1. the reaction CH3CHCH* → CH3CCH* + H* on Ru(10-15): harmonic transition-state theory on RPBE//rev-vdW-DF2 base-10 logarithm of the forward reaction rate constant in s⁻¹ at 200 °C 12.1, base-10 logarithm of the forward reaction rate constant in s⁻¹ at 300 °C 12.3, base-10 logarithm of the forward reaction rate constant in s⁻¹ at 400 °C 12.4, log10 k_b (s⁻¹ per site, unit coverages) at 300 °C 4.8